1. bare α-Al2O3(0001), surface Al atom (bonded to 3 O, and to F of the adsorbate; 0.4 Å above the adsorbate-free surface's top heavy atom) beside intact adsorbed SiF4, coverage 0.73 per nm²: HSE06 ΔSCF on r2SCAN+rVV10 geometries (remark: its lab check passed, but had no case like this; partly dissociated, with a bond stretched by over 18%; a bond of the surface opens) Al 2p3/2 CLS relative to the substrate component 0.86 eV